Computed values

AuCu3-type YTl3, at the r2SCAN equilibrium geometry
functional: LAK
mean Fermi velocity: 10.1 ×10⁵ m/s